Calculated properties

crystal, symmetry, system, theory, result, experiment
Pb2Sn2Se3S, "I4/mmm, tetragonal", -, r2SCAN, unit-cell edge length a 6.051 angstrom; lattice constant c 12.12 angstrom; density ρ 6.889 g/cm3; average distance from each atom to its closest neighbor 2.997 angstrom; smallest first-neighbour distance of sulfur 2.949 angstrom; longest S–X distance (X = first-shell neighbor) 3.025 angstrom, -
Li2TaNbO6, Amm2, +0.75% biaxial strain in the (100) plane, HSE06@PBE, calculated E_g 5.4 eV, -
27R-SiC, "R3m, rhombohedral", "under uniaxial strain of +4.5% in the [0001] direction, other dimensions fixed", HSE06, calculated minimum direct band gap 4.126 eV, "unstrained SiC (3C, F-43m): smallest direct gap = 6.0 eV (298 K)"
MnSiCl6, "R3, rhombohedral", -, LDA, magnetization M 0.6 Bohr magnetons per atom, -
Re3SnS6Se2, "Pm, monoclinic", -, r2SCAN+rVV10, DOS near E_F (about ±0.4 eV) 0.245 states/eV per atom, -
B2NP, "R3m, rhombohedral", -, PET-OMat-S (machine-learned potential), mean atomic volume 9 A^3/atom, -
BaCu2O2, "I4_1/amd, tetragonal", -, MACE-MPA-0 (machine-learned potential), formation enthalpy -1.4 eV/atom, -
NbZrO4, "P-4m2, tetragonal", -, PBEsol, bulk modulus 204 GPa, -